[DFT (PBEsol)] Hf diffusing along the (10-11)[1-210] STGB of hcp Ru (remark: the same calculation in r2SCAN missed its lab check): migration energy of the Hf–vacancy pair on Ru sites along [1-210] = 2.14 eV, migration energy of the Hf–vacancy pair on Ru sites along [10-1-2] = 3.01 eV
[LDA on r²SCAN+rVV10 geometries] free-standing (001) slab of monoclinic (P21/c) Hf0.5Zr0.5O2 with 6 cation layers, Hf and Zr in alternate planes, 2×1 cell, bare, doped with 2 Dy for Hf and 1 O vacancy per 53 Å² cell, dopants in the second cation layer at the face with the lower vacuum level before doping (remark: the same calculation in r2SCAN+rVV10 missed its lab check): segregation energy per Dy atom from the film center, negative if favored = -0.152 eV per Dy